Computed values

Task: estimate the HSE06 result for Sr substituting for Zr next to a H interstitial defect (Sr_Zr–H_i) in monoclinic zirconium dioxide [P21/c] (remark: the host may rearrange around Sr_Zr–H_i(+2); a lower state of Sr_Zr–H_i(+2) may be missing; the host may rearrange around Sr_Zr(0)).
Answer: binding energy (positive if they attract) (Sr_Zr(0) + H_i(+1) + h⁺ → Sr_Zr–H_i(+2)) 0.59 eV

Task: estimate the PBE0 result for Al substituting for Y next to Hf substituting for Y (Al_Y–Hf_Y) in cubic yttria.
Answer: binding energy (positive if they attract) (Al_Y(+1) + Hf_Y(+1) → Al_Y–Hf_Y(+2)) -0.02 eV, binding energy (positive if they attract) (Al_Y(0) + Hf_Y(+1) → Al_Y–Hf_Y(+1)) 0.21 eV, binding energy (positive if they attract) (Al_Y(0) + Hf_Y(0) → Al_Y–Hf_Y(0)) 0.36 eV and binding energy (positive if they attract) (Al_Y(-1) + Hf_Y(0) → Al_Y–Hf_Y(-1)) 0.36 eV

Task: estimate the r2SCAN result for C substituting for Si next to S substituting for O (C_Si–S_O) in alpha-quartz silicon dioxide [P3221] (remark: C_Si–S_O can rearrange into a lower defect; the host may rearrange around C_Si–S_O(+2)).
Answer: binding energy (positive if they attract) (C_Si(+1) + S_O(+1) → C_Si–S_O(+2)) 1.78 eV

Task: estimate the HSE06 result for Li substituting for Al next to Zn substituting for Al (Li_Al–Zn_Al) in wurtzite aluminum nitride.
Answer: binding energy (positive if they attract) (Fermi level at the valence band's top) 0.04 eV, binding energy (positive if they attract) (Fermi level at mid-gap) -1.17 eV, binding energy (positive if they attract) (Fermi level at the conduction band's bottom) -1.17 eV and binding energy (positive if they attract) (between neutral defects) 0.33 eV

Task: estimate the HSE06 result for S on O's site next to Zr on Ga's site in beta-Ga2O3 [C2/m] (remark: S_O–Zr_Ga(+5) may not be converged; the host may rearrange around S_O–Zr_Ga(+5); S_O(+4) may not be converged; the host may rearrange around S_O(+4)).
Answer: binding energy (positive if they attract) (S_O(+4) + Zr_Ga(+1) → S_O–Zr_Ga(+5)) -1.49 eV

Task: estimate the HSE06 result for an In monovacancy next to a H interstitial defect (V_In–H_i) in cubic indium(III) oxide (remark: the host may rearrange around v_In–H_i(+2); v_In(+2) can rearrange into a lower defect; the host may rearrange around v_In(+2)).
Answer: binding energy (positive if they attract) (Fermi level at the host's own trapped hole's level) 0.58 eV

Q: What does HSE06 give for Al substituting for Hf next to Y substituting for Zr (Al_Hf–Y_Zr) in HZO [Pc] (ordered arrangement of the alloy atoms)?
A: The binding energy (positive if they attract) (Al_Hf(-1) + Y_Zr(-1) → Al_Hf–Y_Zr(-2)) is -0.02 eV.

Task: estimate the PBE0 result for Si substituting for Ge next to a Ge monovacancy (Si_Ge–V_Ge) in α-quartz germania (remark: the host may rearrange around Si_Ge–v_Ge(-2); Si_Ge–v_Ge can rearrange into a lower defect; v_Ge can rearrange into a lower defect).
Answer: binding energy (positive if they attract) (Si_Ge(0) + v_Ge(-2) → Si_Ge–v_Ge(-2)) -0.16 eV

Q: What does r2SCAN give for substitutional N next to an O interstitial defect (N_Ge–O_i) in diamond-cubic germanium?
A: The binding energy (positive if they attract) (N_Ge(+1) + O_i(0) → N_Ge–O_i(+1)) is 0.73 eV, the binding energy (positive if they attract) (N_Ge(0) + O_i(0) → N_Ge–O_i(0)) is 0.78 eV and the binding energy (positive if they attract) (N_Ge(-1) + O_i(0) → N_Ge–O_i(-1)) is 0.84 eV.

Q: What does HSE06 give for O substituting for N next to a N monovacancy (O_N–V_N) in β-silicon nitride?
A: The binding energy (positive if they attract) (O_N(+1) + v_N(+1) → O_N–v_N(+2)) is -0.31 eV and the binding energy (positive if they attract) (O_N(+1) + v_N(-1) → O_N–v_N(0)) is 1.54 eV.

Q: What does r2SCAN give for Be substituting for Ga next to Li substituting for Ga (Be_Ga–Li_Ga) in wurtzite gallium(III) nitride [P63mc] (remark: the host may rearrange around Be_Ga–Li_Ga(0))?
A: The binding energy (positive if they attract) (Be_Ga(0) + Li_Ga(0) → Be_Ga–Li_Ga(0)) is 0.52 eV.

Task: estimate the HSE06 result for Se substituting for As next to Te substituting for As (Se_As–Te_As) in cubic gallium(III) arsenide.
Answer: binding energy (positive if they attract) (Se_As(+1) + Te_As(+1) → Se_As–Te_As(+2)) -0.28 eV

Q: What does PBE0 give for Ba substituting for Hf next to an O monovacancy (Ba_Hf–V_O) in monoclinic hafnia [P21/c]?
A: The binding energy (positive if they attract) (Ba_Hf(-2) + v_O(+2) → Ba_Hf–v_O(0)) is 2.96 eV, the binding energy (positive if they attract) (Ba_Hf(-2) + v_O(+1) → Ba_Hf–v_O(-1)) is 1.91 eV, the binding energy (positive if they attract) (Ba_Hf(-2) + v_O(0) → Ba_Hf–v_O(-2)) is 0.77 eV and the binding energy (positive if they attract) (Ba_Hf(-2) + v_O(-1) → Ba_Hf–v_O(-3)) is 0.50 eV.

Task: estimate the HSE06 result for substitutional Zn next to substitutional Zn (Zn_Si–Zn_Si) in diamond cubic silicon [Fd-3m].
Answer: binding energy (positive if they attract) (Fermi level at the valence band's top) 1.67 eV, binding energy (positive if they attract) (Fermi level at mid-gap) 1.42 eV, binding energy (positive if they attract) (Fermi level at the conduction band's bottom) 0.37 eV and binding energy (positive if they attract) (between neutral defects) 1.65 eV

Task: estimate the r2SCAN result for In substituting for Cd next to a H interstitial defect (In_Cd–H_i) in cubic cadmium telluride.
Answer: binding energy (positive if they attract) (In_Cd(+1) + H_i(+1) → In_Cd–H_i(+2)) -0.37 eV and binding energy (positive if they attract) (In_Cd(+1) + H_i(-1) → In_Cd–H_i(0)) 0.75 eV

Q: What does r2SCAN give for Ge substituting for Al next to Hf substituting for Al (Ge_Al–Hf_Al) in alpha-aluminum oxide?
A: The binding energy (positive if they attract) (Ge_Al(+1) + Hf_Al(+1) → Ge_Al–Hf_Al(+2)) is -0.38 eV, the binding energy (positive if they attract) (Ge_Al(-1) + Hf_Al(+1) → Ge_Al–Hf_Al(0)) is 1.46 eV, the binding energy (positive if they attract) (Ge_Al(-1) + Hf_Al(0) → Ge_Al–Hf_Al(-1)) is 1.48 eV and the binding energy (positive if they attract) (Ge_Al(-1) + Hf_Al(-1) → Ge_Al–Hf_Al(-2)) is 1.98 eV.